[HSE06-D3(BJ)//r2SCAN+rVV10] amorphous Al2O3 with 7.2 OH per nm², inhibitor layer of methoxytrimethylsilane (bound by SiMe3(OMe) + H* → SiC3H9* + CH4O), 1.11 nm² cell (remark: r2SCAN+rVV10 missed its lab check on layers' densities and losses; one patch of a glass that a learned potential made; sensitive to the site; the slab has a lower form; this layer may not form): ΔE_rxn per added molecule, 0 → 0.9 nm⁻² = -0.68 eV, ΔE_rxn per added molecule, 0.9 → 1.8 nm⁻² = -0.70 eV, ΔE_rxn per added molecule, 1.8 → 2.7 nm⁻² = -0.55 eV, ΔE_rxn per added molecule, 2.7 → 3.6 nm⁻² = 0.17 eV
[ωB97M-V//r2SCAN+rVV10] clean amorphous HfO2, inhibitor layer of aniline (bound by aniline → C6H6N* + H*), 1.19 nm² supercell (remark: r2SCAN+rVV10 missed its lab check on layers' densities and losses; one patch of a glass that a learned potential made): ΔE_rxn per added molecule, 0 → 0.8 nm⁻² = -2.12 eV, ΔE_rxn per added molecule, 0.8 → 1.7 nm⁻² = -2.25 eV, ΔE_rxn per added molecule, 1.7 → 2.5 nm⁻² = -1.03 eV
[rev-vdW-DF2] clean copper (111) surface, ordered monolayer of the thiol C10H5F17S (R-SH → RS* + ½ H2, R = 1H,1H,2H,2H-perfluorodecyl) (remark: not checked against measurements; without the metal adatoms that real thiolates bind; a small difference, which magnifies errors): reaction energy ΔEr per molecule inserted into the monolayer (from 2.60 to 3.04 molecules/nm², negative if downhill) = -3.2 eV, reaction energy ΔEr per molecule inserted into the monolayer (from 3.04 to 3.64 molecules/nm², negative if downhill) = -1.6 eV
[optB88-vdW//r2SCAN+rVV10] OH-terminated amorphous SiO2 (4.1 OH nm⁻²), inhibitor layer of pyridine (bound by pyridine → pyridine*), 1.45 nm² supercell (remark: r2SCAN+rVV10 missed its lab check on layers' densities and losses; one more molecule would fit; one patch of a glass that a learned potential made; the slab has a lower form; this layer may not form): ΔE_rxn per added molecule, 1.4 → 2.1 nm⁻² = -0.88 eV, ΔE_rxn per added molecule, 2.1 → 2.8 nm⁻² = -0.80 eV
[optB88-vdW//r2SCAN+rVV10] bare W(110), inhibitor layer of acetone (bound by acetone → C3H5O* + ½ H2), 1.48 nm² cell (remark: r2SCAN+rVV10 missed its lab check on layers' densities and losses): ΔE_rxn per added molecule, 4.7 → 5.4 nm⁻² = 0.12 eV
[r2SCAN+rVV10 on rev-vdW-DF2 geometries] clean molybdenum (110) surface, ordered monolayer of the thiol C2H6S (R-SH → RS* + ½ H2, R = ethyl) (remark: not checked against measurements; a small difference, which magnifies errors): reaction energy ΔEr per molecule inserted into the monolayer (from 3.58 to 4.09 molecules/nm², negative if downhill) = -2.4 eV, reaction energy ΔEr per molecule inserted into the monolayer (from 4.09 to 4.77 molecules/nm², negative if downhill) = -2.7 eV